| Compound | Symmetry | Method | Result |
|---|---|---|---|
| MgGaAlSe2STe | P1 | HSE06 hybrid DFT | crystal density 3.956 g/cc; average nearest-neighbor distance 2.387 Å; length of lattice vector a 5.726 Å; cell length b 5.951 Å; unit-cell edge length c 6.692 Å; mean Se–neighbor distance (3 nearest neighbors) 2.471 Å |
| CuAg3Cd2Si2S4Te4 | C2 | HSE06 hybrid DFT | crystal density 5.210 g/cc; average nearest-neighbor distance 2.397 Å; length of lattice vector a 8.588 Å; cell length b 11.73 Å; unit-cell edge length c 8.270 Å; lattice angle β of the conventional cell 90.72 ° |
| Nb2TeS2 | Cm | DFT (PBEsol) | crystal density 6.164 g/cc; average nearest-neighbor distance 2.515 Å; length of lattice vector a 14.45 Å; cell length b 3.283 Å; unit-cell edge length c 9.944 Å; lattice angle β of the conventional cell 120.4 ° |
| InCu3Ni2Sn2 | C2/m | r2SCAN meta-GGA | crystal density 9.029 g/cc; average nearest-neighbor distance 2.515 Å; mean In–neighbor distance (14 nearest neighbors) 3.003 Å |
| MgRh2In | Cmcm | r2SCAN meta-GGA | crystal density 9.162 g/cc; average nearest-neighbor distance 2.694 Å; length of lattice vector a 6.280 Å; cell length b 8.908 Å; unit-cell edge length c 4.470 Å; mean Rh–neighbor distance (12 nearest neighbors) 2.862 Å |
| ZnAs4 | P2_1/c | r2SCAN meta-GGA | crystal density 5.514 g/cc; average nearest-neighbor distance 2.469 Å; length of lattice vector a 5.300 Å; cell length b 5.390 Å; unit-cell edge length c 7.782 Å; lattice angle β of the conventional cell 98.42 ° |
| Si3GeS8 | P1 | r²SCAN+D3(BJ) | crystal density 2.465 g/cc; average nearest-neighbor distance 2.137 Å; length of lattice vector a 5.874 Å; cell length b 6.179 Å; unit-cell edge length c 7.886 Å; mean Si–neighbor distance (4 nearest neighbors) 2.134 Å |
| CaMg2InO | P4/mmm | r2SCAN meta-GGA | crystal density 3.928 g/cc; average nearest-neighbor distance 2.423 Å; length of lattice vector a 4.408 Å; unit-cell edge length c 4.775 Å; mean Ca–neighbor distance (2 nearest neighbors) 2.387 Å; mean Mg–neighbor distance (2 nearest neighbors) 2.204 Å |
| PdFe4Ni2 | P-1 | r2SCAN meta-GGA | crystal density 8.752 g/cc; average nearest-neighbor distance 2.511 Å; length of lattice vector a 4.365 Å; cell length b 4.486 Å; unit-cell edge length c 4.536 Å; mean Fe–neighbor distance (12 nearest neighbors) 2.580 Å |
| Sr2CuAu3Sn4 | P1 | r2SCAN meta-GGA | crystal density 8.766 g/cc; average nearest-neighbor distance 2.820 Å; length of lattice vector a 6.131 Å; cell length b 6.619 Å; unit-cell edge length c 6.802 Å; mean Cu–neighbor distance (6 nearest neighbors) 2.704 Å |
| Al5N4P | Imm2 | r2SCAN meta-GGA | crystal density 3.088 g/cc; average nearest-neighbor distance 1.937 Å; length of lattice vector a 3.226 Å; cell length b 16.45 Å; unit-cell edge length c 4.498 Å; mean Al–neighbor distance (3 nearest neighbors) 1.942 Å |
| Sr3PbO4 | Pm-3m | r2SCAN meta-GGA | crystal density 6.419 g/cc; average nearest-neighbor distance 2.585 Å; length of lattice vector a 5.169 Å; mean Sr–neighbor distance (6 nearest neighbors) 2.585 Å; mean Pb–neighbor distance (6 nearest neighbors) 2.585 Å |